Calculated properties

LDA predicts that layered hexagonal phase of AlN containing calcium at 8.33% and hafnium at 8.33% of the cation sites, constrained to stay flat (in-plane lattice fixed to that of wurtzite (0001) at -1% biaxial strain, one Al40Ca4Hf4N48 special quasirandom structure) (remark: not checked against measurements) has a lattice constant a of 3.153 Å and a lattice constant c of 4.528 Å.
r²SCAN on r²SCAN+rVV10 geometries gives a C atom (in C4H10N; bonded to 3 H and C; one of 2 alike) of the adsorbed product of the step SiH2(NEt2)2 → SiH2(NEt2)* + NEt2* on bare w-ZnO(10-10) (adsorbate coverage of 0.75 per nm²) (remark: the product may have lower forms) a Bader charge of C (ground state) of 0.02 e, a Bader charge of C (with the core hole, counting its charge) of -1.09 e, an adsorbate's gain of Bader electrons with the core hole (which overstates the charge transfer) of 0.17 and a range of the initial-state C 1s shifts over the like atoms (highest less lowest) of 0.30 eV.
harmonic transition-state theory on r²SCAN+rVV10//rev-vdW-DF2 predicts that the reaction RuCp2* → Ru(cyclo[CCHCHCHCH])(Cp)* + H* on Ru(0001) precovered with 3.8 CO per nm² (surface cell area 1.59 nm²) (remark: the same calculation in rev-vdW-DF2 missed its lab check on clean surfaces' barriers; any barrier to entering the layer is left out; may be too fast, as any rise to the separated fragments isn't counted) has a log10 of the reaction probability per collision from the gas (300 °C, if the layer doesn't block it) of 0.0.
PBE0-D3(BJ) on r²SCAN+rVV10 geometries predicts that the reaction Ge-Se + NH3 → Ge-NH2 + H-Se of one molecule with one Ge-Se bond in glassy GeSe2 (for cleavage of one 2.4 Å bond selected for a low transition-state energy, where the attacked Ge has 4 Se neighbors and the departing Se has 2 Ge neighbors, with an Ge–Se–Ge angle of 79°) (remark: the same calculation in r2SCAN+rVV10 missed its lab check on reaction energies; a learned potential made the glass) has a reaction energy (from the free gas and the empty glass, negative if favourable) of 0.20 eV.
B3LYP-D4/C-PCM with no outer waters gives [Cr(CH3N5)2(OH)2(H2O)2]+ in aqueous media (octahedral, quartet, ligand bound by 2 ring N, protonated at ring N ×2; ligand, in any protonation state: 5-aminotetrazolate) a shortest bond length from Cr to the ligand's ring N of 2.055 Å, a longest bond length from Cr to the ligand's ring N of 2.111 Å, a shortest bond length from Cr to hydroxide of 1.889 Å, a longest bond length from Cr to hydroxide of 1.909 Å, a shortest bond length from Cr to water of 2.087 Å and a longest bond length from Cr to water of 2.107 Å.
HISS gives O interstitial defect near the interface between SiO2 and the underlying Si3N4 (z = 1.4 Å into a-Si3N4 (z = 0 at interface 2), nearest bonded atoms 2 Si at q = +2 and 2 Si at q = -2) (remark: one site in one model; the glass itself may hold the carrier; includes a wider rearrangement of the stack; the defect moves or rebonds away from this site; not converged with the cell's size; its depth differs with its charge; the same calculation in HSE06 missed its lab check) a transition level above valence band of amorphous Si3N4 (+2/+1) of 0.43 eV.
harmonic transition-state theory on r²SCAN+rVV10//rev-vdW-DF2 gives the elementary step SiFN(CH3)2* → N(CH3)2* + SiF* on CoSi2(110) with mixed Co/Si termination (remark: the same calculation in rev-vdW-DF2 missed its lab check on barriers; the surface itself rearranges) a log10 of the forward rate constant in s⁻¹ (200 °C) of 8.5, a log10 of the forward rate constant in s⁻¹ (300 °C) of 9.4 and a log10 of the forward rate constant in s⁻¹ (400 °C) of 10.1.
r2SCAN gives a Zn atom (bonded to 4 O; to 5 O without the defect; 2.52 Å from the defect) at interstitial H (charge -1; as a hydroxyl; nearest metals Zn at 2.0 Å, Zn at 2.3 Å, Zn at 2.5 Å, Zn at 2.5 Å and Zn at 2.8 Å) in non-crystalline In-Zn oxide of metal composition In:Zn = 1:5 (remark: such values missed their lab check; a learned potential made the glass; it may ionize in a larger cell; metals trap two of the electrons, and in HSE06 such forms are almost never as stable as charge +1) a quadrupole coupling C_Q of ⁶⁷Zn of 22.8 MHz and a field-gradient asymmetry η of 0.70.
PBEsol ΔSCF on HSE06 geometries gives a Hf atom (bonded to 6 O at 2.01 to 2.23 Å; 2.3 Å from the defect's centre; 0.4 Å into the amorphous HfO2 from the interface) at an O vacancy (charge 0; 0.9 Å into the amorphous InGaZnO4 from the interface) in a stack of amorphous HfO2/amorphous InGaZnO4 heterostructure (remark: atoms' shifts narrowly missed their lab check; one small model of the interface; the frozen core made Hf's shifts 21% too large in test molecules) a core-level Hf 4f binding-energy shift (relative to the same atom without the defect) of -0.18 eV, an initial-state part of the Hf 4f shift (relative to the same atom without the defect) of -0.03 eV and a final-state (screening) part of the Hf 4f shift (relative to the same atom without the defect) of -0.15 eV.
transition-state theory with Eckart tunneling on PBE0-D3(BJ)//ωB97X-D3(BJ) gives the protonolysis reaction SiCl4(g) + (CH3)2NNH2(g) → SiCl3NHN(CH3)2(g) + HCl(g) (remark: the same calculation in ωB97M-V missed its lab check on rates) a log10 of the rate constant in cm³ molecule⁻¹ s⁻¹ (100 °C, high-pressure limit) of -23.8, a log10 of the rate constant in cm³ molecule⁻¹ s⁻¹ (200 °C, high-pressure limit) of -22.0, a log10 of the rate constant in cm³ molecule⁻¹ s⁻¹ (300 °C, high-pressure limit) of -20.8 and a log10 of the rate constant in cm³ molecule⁻¹ s⁻¹ (400 °C, high-pressure limit) of -19.9.
binary-encounter-Bethe (BEB) theory on Hartree-Fock orbitals with an ωB97M-V threshold predicts that gaseous MoF2(NH2) (name: amidodifluoromolybdenum) (remark: not checked against measurements) has a total electron-impact ionization cross section at 10 eV of 0.0558 Å² and a total electron-impact ionization cross section at 12 eV of 0.230 Å².
r2SCAN predicts that TaSi2 in P6222 (C40 structure, in shear on (11-20) along [0001], other stresses relaxed) has a distance between the Si-Si neighbours that the load stretches most (at 0% shear strain) of 2.547 Å, a distance between the Si-Si neighbours that the load stretches most (at 1.4% shear strain) of 2.557 Å, a distance between the Si-Si neighbours that the load stretches most (at 3.5% shear strain) of 2.572 Å, a distance between the Si-Si neighbours that the load stretches most (at 7% shear strain) of 2.597 Å, a distance between the Si-Si neighbours that the load stretches most (at 10.5% shear strain) of 2.625 Å and a distance between the Si-Si neighbours that the load stretches most (at 14% shear strain) of 2.655 Å.
r²SCAN+rVV10//rev-vdW-DF2 predicts that the reaction Hf(CH3O)(MeCp)2(CH3)(NH2)* + H* → Hf(CH3O)(MeCp)2(NH2)* + CH4* on Hf/N-terminated HfN(100) (remark: this method puts whole depositions too far uphill) has a reaction energy (each species adsorbed separately) of -0.76 eV.
LDA gives HfO2:(La,Nb) in the polar Pca2₁ phase, on 6.25% and 6.25% of cation sites respectively ((001) thin film, in-plane biaxial strain +2%, one Hf28La2Nb2O64 quasirandom supercell, homogeneous ferroelectric switching along the polar/spacer layer-exchange path) (remark: the same calculation in r2SCAN+rVV10 missed its lab check; real films switch at far lower fields) an intrinsic coercive field from the path's steepest slope (forward) of 29.0 MV/cm and an intrinsic coercive field from the path's steepest slope (backward) of 26.9 MV/cm.
r²SCAN with half a core hole gives a random O atom in a-InGaZnO (In:Ga:Zn = 3:1:2) (pristine structure) (remark: such values missed their lab check; a learned potential made the glass) an onset of the O K-edge absorption (where the cross-section reaches 0.25 Mb, with 1 eV broadening, calibrated to ZnO's measured peak, mean over the 5 sites where it's bonded to 2 In and 1 Zn) of 531.10 eV, an onset of the O K-edge absorption (where the cross-section reaches 0.25 Mb, with 1 eV broadening, calibrated to ZnO's measured peak, mean over the 4 sites where it's bonded to 2 In and 2 Zn) of 531.43 eV, an onset of the O K-edge absorption (where the cross-section reaches 0.25 Mb, with 1 eV broadening, calibrated to ZnO's measured peak, mean over the 5 sites where it's bonded to 3 In) of 531.16 eV, an onset of the O K-edge absorption (where the cross-section reaches 0.25 Mb, with 1 eV broadening, calibrated to ZnO's measured peak, mean over the 3 sites where it's bonded to 3 In and 1 Ga) of 531.39 eV, an onset of the O K-edge absorption (where the cross-section reaches 0.25 Mb, with 1 eV broadening, calibrated to ZnO's measured peak, mean over the 11 sites where it's bonded to 3 In and 1 Zn) of 531.59 eV and an onset of the O K-edge absorption (where the cross-section reaches 0.25 Mb, with 1 eV broadening, calibrated to ZnO's measured peak, mean over the 7 sites where it's bonded to 1 In, 1 Ga and 1 Zn) of 531.91 eV.
r²SCAN+rVV10 on rescaled rev-vdW-DF2 geometries gives interstitial boron in the subsurface region of stepped Rh(211) (1.4 B nm⁻², minimum-energy subsurface site no deeper than 2.15 Å) (remark: the same calculation in rev-vdW-DF2 missed its lab check on pure metals; the slab may have a lower magnetic state) an absorption energy (B taken from gaseous BH3 minus 3/2 H2, negative if exothermic) of -1.61 eV and an energy relative to B on the surface of 0.62 eV.